Simulation summary

At the LAK with a full core hole on r2SCAN geometries level, the mean spectrum of 8 random O atoms in amorphous InGaZnO4 with a low mass density of 5.24 g cm⁻³ (pristine, quenched model 8, 1 eV broadening, energies calibrated against the measured ZnO peak) (remark: such values missed their lab check; a learned potential made the glass) shows an O K-edge XANES onset energy at σ = 0.25 Mb of 531.77 eV, an E_centroid (O K-edge XAS, 528–548 eV) of 538.30 eV, a location of the 1st of 2 maxima in the O K-edge absorption cross-section of 534.1 eV and an energy of the 2nd of 2 peaks in the O K-edge XANES of 537.5 eV.